Simulation summary

ScAlB10N12 (Imm2) by PBE+D3(BJ) -> avg. distance from Sc to its 3 NNs 1.907 angstrom